clean Ge(100)-p(2×2) with buckled dimers, surface Ge atom (bonded to 3 Ge, and to Al of the adsorbate; 0.2 Å below the adsorbate-free surface's top heavy atom) beside intact adsorbed AlEt3, surface coverage 0.78 nm⁻² by r²SCAN+rVV10 (remark: at best metastable, as a reacted form is lower) → length of the shortest germanium–germanium bond 2.48 Å, Ge-Ge bond length (max) 2.50 Å, length of the Ge-Al bond to the adsorbed species 2.62 Å
Pt/Zr(0001) (single adatom) by transition-state theory on r²SCAN+rVV10 with PBEsol's prefactor (remark: this method missed its lab check on barriers; the slab's magnetism may be an artefact) → surface-diffusion hop rate per path, lowest-barrier direction, 25 °C 4.4e+06 s⁻¹, surface-diffusion hop rate per path, lowest-barrier direction, 100 °C 6.3e+07 s⁻¹, surface-diffusion hop rate per path, lowest-barrier direction, 250 °C 1.3e+09 s⁻¹, surface-diffusion hop rate per path, lowest-barrier direction, 400 °C 7e+09 s⁻¹
the aqueous cleavage of the Si-Si bond of SiH-Si at a corner of a ten-atom cage cut from silicon and capped with H, as on a (111) face (a cluster model of silicon) by water (helped by NH3), 3 further explicit waters, etchant at 1 mol/L, direct path with no adduct by r²SCAN-D4/SMD//B3LYP-D4 (remark: this method missed its lab check) → effective activation Gibbs energy at 25 °C (maximum rise above the lowest preceding minimum, reactants included) 73.7 kJ/mol, log10 of the Eyring rate constant per bond (s⁻¹) at 25 °C and 1 M etchant -0.1
A-lanthana, O-site vacancy complexed with interstitial H (V$_{\mathrm{O}}$–H$_{\mathrm{i}}$), charge -3, spin 1, on the O site with 4 La at a mean 2.39 Å, about C3v symmetry, nucleus: La with 7 O at 2.36 to 2.87 Å and 1 H at 2.38 Å, 3.76 Å from the atom with the most spin by PBEsol on HSE06 geometries (remark: hardly checked against measurements for such a metal; not fully relaxed; the orbital term is left out, and may be large; the isotropic part lacks core polarization) → A$_{iso}$(¹³⁹La) -5.34 MHz, axial component T of the ¹³⁹La A-tensor (A∥ = a$_{iso}$ + 2T) -0.18 MHz
monoclinic zirconium dioxide, Cl on the O site (Cl$_{\mathrm{O}}$), charge +3, on the O site with 3 Zr at 2.05 to 2.16 Å, atom: Cl with 2 O at 1.80 to 2.10 Å and 5 Zr at 2.50 to 3.30 Å, part of the defect by r²SCAN ΔSCF (remark: such values missed their lab check, which had only other elements; metastable, as the same atoms form a lower defect) → Cl 2p binding energy minus that of chlorine substituting for oxygen in charge state +1 2.20 eV, Cl 2p initial-state CLS vs. Cl_O (q = +1) 2.75 eV, final-state relaxation contribution to the Cl 2p BE shift (reference: Cl on the O sublattice at charge +1) -0.55 eV
protolysis reaction SnCl$_4$(g) + HN(CH$_3$)$_2$(g) → Sn(N(CH$_3$)$_2$)Cl$_3$(g) + HCl(g) by r²SCAN-D4//ωB97X-D3(BJ) → Δ$_r$H(298 K) 62.6 kJ/mol
ordered Hf$_{0.5}$Zr$_{0.5}$O$_2$ (Pc), N on the O site complexed with Sc on the Hf site (N$_{\mathrm{O}}$–Sc$_{\mathrm{Hf}}$), polar orthorhombic phase, Hf and Zr in alternate (001) planes, charge +3, spin 1/2, on the O site with 2 Hf and 1 Zr at a mean 2.11 Å, about C1 symmetry, nucleus: O with 2 Hf at 2.10 to 2.35 Å and 2 Zr at 2.22 to 2.23 Å, 3.61 Å from the atom with the most spin by r²SCAN on HSE06 geometries (remark: in a test radical the isotropic part was over 25% off the all-electron value) → isotropic part of the ¹⁷O hyperfine tensor -3.91 MHz, ¹⁷O anisotropic HFCC A$_{aniso}$ (A∥ = A$_{iso}$ + 2A_aniso) -1.81 MHz
the reaction Al(CH3)3I* → Al(CH3)2I* + CH3* on Mo(111) by harmonic transition-state theory on r²SCAN+rVV10//rev-vdW-DF2 (remark: the same calculation in rev-vdW-DF2 missed its lab check on barriers; only an estimate, as no saddle converged; further bonds break past the saddle) → log10 of the rate constant of the forward reaction in s⁻¹ at 200 °C 12.3, log10 of the rate constant of the forward reaction in s⁻¹ at 300 °C 12.3, log10 of the rate constant of the forward reaction in s⁻¹ at 400 °C 12.3, log10 of the reverse reaction rate per site in s⁻¹ at unit coverages and 300 °C -3.2
the reaction Ru(C2H5)Cp(CO)2* → Ru(C2H5)Cp(CO)* + CO* on Ru(10-15) precovered with 8.9 CO per nm², 1.69 nm² cell by optB88-vdW//rev-vdW-DF2 (remark: the same calculation in rev-vdW-DF2 missed its lab check on clean surfaces' barriers) → activation barrier relative to the adsorbed reactant 0.66 eV
IGZO (P2/m), vanadium on the Ga site, Ga and Zn ordered in rows, charge 0, spin 1, about Cs symmetry, nucleus: V with 5 O at 1.89 to 2.14 Å, part of the defect and with the most spin by DD-PBE0 on HSE06 geometries (remark: not checked against measurements) → ⁵¹V quadrupolar coupling constant 7.82 MHz
gaseous GaCl2(OPh), name: dichloro(phenoxo)gallium by G0W0@ωB97X-D3(BJ)//ωB97X-D3(BJ) (remark: not checked against measurements) → IE of occupied level 8, numbered from the top with degenerate levels merged 12.9 eV, IE of occupied level 9, numbered from the top with degenerate levels merged 13.4 eV, IE of occupied level 10, numbered from the top with degenerate levels merged 14.3 eV, IE of occupied level 11, numbered from the top with degenerate levels merged 14.7 eV, IE of occupied level 12, numbered from the top with degenerate levels merged 14.9 eV, IE of occupied level 13, numbered from the top with degenerate levels merged 15.5 eV
wurtzite GaN (P63mc), Cd on Ga's site next to Cd on Ga's site, charge +1, spin 3/2, about C1 symmetry, nucleus: Ga with 4 N at 1.90 to 1.96 Å, 4.09 Å from the atom with the most spin by PBEsol on HSE06 geometries → C$_Q$(⁶⁹Ga) 12.2 MHz, local spin population from Voronoi analysis 0.003 electrons
nonpolar orthorhombic Pbcn Hf$_{0.5}$Zr$_{0.5}$O$_2$ co-doped with 3.12% Y on the cation sublattice and 1.56% F on the anion sublattice, zero pressure, one Zr$_{16}$Hf$_{15}$YO$_{63}$F SQS by HSE06 on r²SCAN+rVV10 geometries (remark: not checked against measurements) → theoretical band-gap energy (counting any defect levels) 6.2 eV
V_Ge near the interface of a pseudomorphic Ge film on Si(001), site with 4 bonded Ge neighbours, 2.2 Å into Ge from interface 1 by HSE06 (remark: one site in one model) → total spin magnetisation in charge state 0 0.00 μB, closest Ge–Ge distance across the vacancy at charge 0 2.82 Å
short-circuited metal-insulator-metal stack (metal: Nb(110), insulator: wurtzite GaN(0001)), 8 cation planes thick, bcc Nb strained to fit the film, single domain, at the interface that the polarization points toward by r²SCAN+rVV10 (remark: not checked against measurements; an electrode reconstructed; an interface reacted; the film reconstructed here) → total Bader charge in the interface-side half of the electrode slab 13.63 e/nm², ⟨q$_{Bader}$⟩ of the film's outermost N atoms -1.59 e
surface reaction Al(CH$_3$CH(CH$_2$)CH$_3$)2Cl(ads) → Al(CH$_3$CH(CH$_2$)CH$_3$)2(ads) + Cl(ads) on RuAl(110) with mixed Al/Ru termination by RPBE//rev-vdW-DF2 → activation barrier relative to the adsorbed reactant 0.37 eV, transition-state energy relative to the gas-phase reactant -0.17 eV